Calculated properties

crystal, system, method, remark, result
(CH₃)₃CN* dissociation to CH₃C(CH₂)(CH₃)N* + H* on Cl/Mo(110) with 7.1 Cl atoms/nm², in-plane cell area 1.12 nm², RPBE//rev-vdW-DF2, "the layer rearranges into a higher form than its reference, and a lower one may exist", "transition-state energy relative to the adsorbed reactant 1.11 eV; reverse activation barrier from the separately adsorbed products 0.42 eV; ETS(covered) − ETS(clean), both relative to the gas phase 2.02 eV"
reaction Ru(CH2CHCH2)2(cod)* → Ru(CH2CHCH2)(cod)* + CH2CHCH2* on Ru(0001), "cod: 1,5-cyclooctadiene", rev-vdW-DF2, "this method missed its lab check; it probably has a faster way to split; only an estimate, as no saddle converged", "transition-state energy relative to the adsorbed reactant 0.43 eV; Ea,app (from the gas-phase reactant) -1.04 eV"